First-principles data

| Crystal | Space group | System | Method | Result |
|---|---|---|---|---|
| hexagonal LiH | P63/mmc, no. 194 | temperature: 600, bands: hse06, doping: 20 | Boltzmann transport with scattering in proportion to the density of states (r2SCAN's bands fitted to HSE06's, with spin-orbit coupling) | Seebeck coefficient at 600 K and an electron concentration of 10²⁰ cm⁻³ with a scattering rate proportional to the density of states -182 μV K⁻¹; Seebeck coefficient at 600 K and a hole concentration of 10²⁰ cm⁻³ (scattering rate proportional to the DOS) 296 μV K⁻¹ |
| BaSrTi2O6 | Pmm2 | - | r2SCAN meta-GGA | theoretical density 5.55 g/cc; decomposition energy (negative if stable) 6 meV/atom; atomisation energy per atom 6.45 eV atom⁻¹ |
| orthorhombic Ba3PdN | Cmcm, no. 63 | - | GGA-PBEsol | signed spin polarisation of the current (majority +, minority −) 0.0 % |
| cubic BaIrAs | P213, no. 198 | - | r2SCAN+rVV10 | volume 25 Å³/atom |
| cubic ThS | Fm-3m, no. 225 | - | r2SCAN meta-GGA | unscreened plasma frequency ωp from the r²SCAN functional 5.83 eV; electrical resistivity of a square nanowire 8 nm wide at 300 K (r2SCAN) 21.3 uOhm cm; r2SCAN electron-phonon resistivity at 77 K in the Ziman approximation 2.26 uOhm cm; phonon-limited (1/ρ)(dρ/dT) at T = 300 K from r2SCAN 0.35 % per K; Drude relaxation time at 300 K (r2SCAN) 12.6 fs; ratio of the largest to the smallest principal resistivity calculated with r2SCAN 1 |
| ScCoSn | Pnma | - | r2SCAN meta-GGA | signed spin polarisation of the current (majority +, minority −) 0.0 %; ωp,min over all directions 3.02 eV; largest plasma energy ħω_p along any direction 4.69 eV; ρλ 13.8 10⁻¹⁶ Ω m²; ρ × λ (best axis) 9.5 10⁻¹⁶ Ω m²; highest ρλ among the transport axes 25.4 10⁻¹⁶ Ω m² |
| SrBi2O(BO3)2 | P63 | - | r2SCAN, on the structure from r2SCAN | optical relative permittivity at the r²SCAN level 4.28 |
| monoclinic Hg3SiF6 | C2/m, no. 12 | - | rev-vdW-DF2 | formation energy from the elements -2.1 eV atom⁻¹ |